crystal  space group  theory  CBM effective mass [m_0]
petedunnite (CaZnSi<sub>2</sub>O<sub>6</sub>)  C2/c, No. 15  r2SCAN  0.43
rhombohedral SrThP<sub>2</sub>  R-3m, No. 166  r2SCAN+rVV10  0.30
monoclinic C<sub>8</sub>H<sub>6</sub>N<sub>2</sub>O<sub>3</sub>  P2<sub>1</sub>/c, No. 14  r2SCAN+rVV10  21.00
monoclinic Ag<sub>2</sub>HgGeTe<sub>2</sub>S<sub>2</sub>  C2, No. 5  r2SCAN+rVV10  0.12
Cl6 Fr2 Ru1  Fm-3m, cubic  r2SCAN+rVV10  14.00
orthorhombic Sr<sub>2</sub>ZnBi<sub>2</sub>  Cmc2<sub>1</sub>, No. 36  r2SCAN+rVV10  0.08
C9H5Cl2NO  P2/c  r2SCAN+rVV10  6.70
tetragonal Ba<sub>11</sub>Os<sub>4</sub>O<sub>24</sub>  I4<sub>1</sub>/a, No. 88  r2SCAN  14.00
tetragonal AuGaS<sub>2</sub>  I-42d, No. 122  r2SCAN  0.10
rhombohedral Rb<sub>2</sub>PbZr<sub>3</sub>O<sub>8</sub>  R3m, No. 160  r2SCAN  2.60
cubic Ba<sub>2</sub>PdThO<sub>6</sub>  Fm-3m, No. 225  r2SCAN  0.58
RbDy(SeO4)2  P-3  r2SCAN  0.62